Computed values

[HSE06] β-Ga2O3 (C2/m, no. 12), Li(Ga)-Zn(Ga) associate, charge 0, spin 1/2, on the Ga site with 4 O at a mean 1.84 Å and the Ga site with 4 O at a mean 1.84 Å, about C1 symmetry, nucleus: Li with 4 O at 1.85 to 2.11 Å, part of the defect, 1.93 Å from the atom with the most spin: smallest-magnitude principal value of the ⁷Li hyperfine tensor = 1.93 MHz, intermediate-magnitude principal value of the ⁷Li hyperfine tensor = -4.82 MHz, largest-magnitude principal value of the ⁷Li hyperfine tensor = -5.79 MHz
[HSE06] cubic MgO (Fm-3m, no. 225), Li(Mg)-N(O) associate, charge -1, spin 1/2, about C4v symmetry, nucleus: Li with 5 O at 2.04 to 2.17 Å and 1 N at 2.23 Å, part of the defect, 2.23 Å from the atom with the most spin: smallest-magnitude principal value of the ⁷Li hyperfine tensor = 5.20 MHz, intermediate-magnitude principal value of the ⁷Li hyperfine tensor = 5.20 MHz, largest-magnitude principal value of the ⁷Li hyperfine tensor = 16.2 MHz